a-GaZnO (Ga:Zn = 1:5), O atom (bonded to 4 Zn at 1.92 to 2.00 Å) (the lower in coupling of 2 such), undefected host, quenched structure no. 7 by HSE06 on r2SCAN geometries (remark: such values missed their lab check; a learned potential made the glass; the sign means little, as η is near 1) => ¹⁷O C_Q -2.17 MHz
monoclinic zirconium dioxide (P21/c, No. 14), selenium replacing oxygen, 4-coordinate O site, mean O–Zr bond length 2.21 Å, spin-only moments 0 μB (charge +6) and 1 μB (charge +5), charge +6 in a higher-lying local minimum by HSE06 (remark: it has rearranged away from the named sites; one charge is never the lowest (negative U); an unsure charge correction; the host also self-traps holes; such energies were too low in their lab check) => Franck-Condon photoionization energy for hole release from charge +6 4.00 eV
gaseous LaCl3(AsH3), name: (arsine)trichlorolanthanum by binary-encounter-Bethe (BEB) theory on G0W0 levels//ωB97X-D3(BJ) (remark: not checked against measurements) => σ_ion (total, electron impact, 12 eV) 0.708 Å², σ_ion (total, electron impact, 15 eV) 4.32 Å², σ_ion (total, electron impact, 20 eV) 9.70 Å², σ_ion (total, electron impact, 30 eV) 16.3 Å², σ_ion (total, electron impact, 50 eV) 21.0 Å², σ_ion (total, electron impact, 70 eV) 21.4 Å²
shorted capacitor of wurtzite Al0.67Sc0.33N (0001) on Al(111) and under Ru(0001), 8 cation planes thick, ordered alloy with zigzag chains of the rarer cation, fcc Al and hcp Ru strained to fit the film, abrupt single-domain model, at the top electrode by RPBE on r2SCAN+rVV10 geometries (remark: the same calculation in r2SCAN+rVV10 missed its lab check; an electrode reconstructed; includes any change in the interface's bonding) => change in electron barrier height on polarisation reversal (pointing away from the electrode minus towards it) -0.50 eV
amorphous indium gallium zinc oxide with an atomic ratio of In:Ga:Zn = 2:3:1, Ga atom (bonded to 4 O; 2.55 Å from the defect) at interstitial H (charge -1; as a hydroxyl; nearest metals Zn at 2.3 Å, Ga at 2.5 Å, In at 2.7 Å, In at 3.0 Å and Ga at 3.1 Å) by LAK on r2SCAN geometries (remark: such values missed their lab check; a learned potential made the glass; it may ionize in a larger cell; metals trap two of the electrons, and in HSE06 such forms are almost never as stable as charge +1; includes a lasting rearrangement of the glass) => NQCC C_Q for Ga-71 13.2 MHz
amorphous In-Ga oxide (In:Ga = 1:5), O atom (bonded to 3 Ga at 1.88 to 1.90 Å), defect-free, quenched sample 6 by r2SCAN (remark: such values missed their lab check; a learned potential made the glass) => ¹⁷O C_Q 5.93 MHz, quadrupole asymmetry parameter η 0.29
periclase (magnesia), pair made of boron replacing magnesium and nitrogen replacing oxygen, defect charge of -2 by r2SCAN (remark: such values missed their lab check, which had only other elements; the frozen core may make Mg's shifts 10 to 20% too large) => average change in magnesium 2p binding energy from its perfect-crystal value for 2 atoms 2.2 Å from the defect center (initial-state approximation) -0.69 eV, average change in magnesium 2p binding energy from its perfect-crystal value for 2 atoms 2.3 Å from the defect center (initial-state approximation) -0.69 eV, initial-state Mg 2p core-level binding energy shift relative to the pristine crystal for an atom 2.7 Å from the defect center -0.68 eV, initial-state Mg 2p core-level binding energy shift relative to the pristine crystal for an atom 3.2 Å from the defect center -0.75 eV, average change in magnesium 2p binding energy from its perfect-crystal value for 3 atoms 4.5 Å from the defect center (initial-state approximation) -1.07 eV
Sc_Al defect in the topmost plane of the Al-terminated (100) surface of NiAl by RPBE on rescaled rev-vdW-DF2 geometries (remark: the same calculation in rev-vdW-DF2 missed its lab check on pure metals) => segregation energy E_seg with respect to the same type of site at a depth of 5.7 Å (negative if this site is favoured) -1.35 eV
tungsten semicarbide (P-31m, No. 162), fluorine trapped by the tungsten vacancy by RPBE on rescaled r2SCAN geometries (remark: not checked against measurements) => log10 of the vacancy-to-host-atom ratio at which half of the fluorine is trapped at 100 °C -26.7, log10 of the vacancy-to-host-atom ratio at which half of the fluorine is trapped at 400 °C -14.8, log10 of the vacancy-to-host-atom ratio at which half of the fluorine is trapped at 800 °C -9.3
a free-standing (110) film of 6 cation layers cut from rutile (P42/mnm) TiO2, 2×1 cell, bare, doped with 2 Dy for Ti and 1 O vacancy per 38 Å² cell, dopants in the second cation layer by r2SCAN+rVV10 (remark: not checked against measurements) => average effective coordination number of Dy 6.7, average bond length around dysprosium 2.298 angstrom, mean Bader charge q_B of dysprosium 2.12 e, shortest interatomic distance d(Dy–Dy) 4.04 angstrom, nearest oxygen vacancy–dysprosium distance 1.05 angstrom, mean bond-vector change far from the dopant atoms 0.03 angstrom
Te-doped BAs (F-43m, 5.7×10²⁰ cm⁻³, 1.56% of As sites substituted), periodic dopants in charge state q = 0, undoped lattice parameters from r2SCAN, w/o SOC by LAK on r2SCAN geometries (remark: not checked against measurements) => Fermi velocity relative to that of the undoped band, corrected for supercell zone folding 0.99, unfolded spectral weight at the Fermi wave vector k_F 94 %, Te-projected weight of the band at E_F 5.5 %, pre-doping band weight on the replaced atom at E_F 0.9 %
initially bare Cu(111), then modified (added F: 9.1 per nm²), recoil ejection of Cu from the surface, kick along the outward normal to the Cu atom, which has 9 Cu-Cu and 2 Cu-F bonds to the surface and lies 1.33 Å below the highest atom, 0.66 nm² cell at 0 K, one trajectory after a recoil of 5.908 eV by r2SCAN molecular dynamics (remark: may be off, as the trajectory didn't conserve energy well) => ΔE_pot(t = 112.27 fs) 3.92 eV, ΔE_pot(t = 135.15 fs) 4.60 eV, ΔE_pot(t = 167.84 fs) 4.97 eV